Computed values

Within rev-vdW-DF2, the reaction Ru(C2H5)Cp(CO)2* → Ru(C2H5)Cp(CO)* + CO* on Ru(0001) precovered with 10.1 H per nm² (1.59 nm² cell) (remark: the search may have missed a lower arrangement of the layer) is found to have a Ru-C bond length in the transition state (breaking bond) of 2.48 Å, an absolute value of the transition-state imaginary frequency, frozen slab of 119 1/cm, a net adsorbate charge at the transition state from Bader analysis of -0.59 e and a ZPE correction to E_a,fwd of -0.01 eV.
Within rev-vdW-DF2, Ru(CH3)F4(ads) → RuF4(ads) + CH3(ads) on RuAl(100) with Al termination (remark: further bonds break past the saddle) is found to have a Ru-C bond length in the transition state (breaking bond) of 2.61 Å, an absolute value of the transition-state imaginary frequency, frozen slab of 491 1/cm, a net adsorbate charge at the transition state from Bader analysis of -3.06 e and a ZPE correction to E_a,fwd of -0.07 eV.